Simulation summary

rhombohedral intermetallic Sc₄Ir₂Rh (No. 166) was studied in PET-OMAD-S (machine-learned potential), where its volume equals 18.2 Å³ per atom.
Within DFT (LDA), the neutral point defect Hᵢ in rhombohedral magnesium yttrium scandium selenide MgY₃Sc₃Se₈ (No. 166) (30-atom supercell, referenced to the pure elements) (remark: doubtful: it includes the strain energy of another functional's geometry) is found to have a formation energy of 0.02 eV.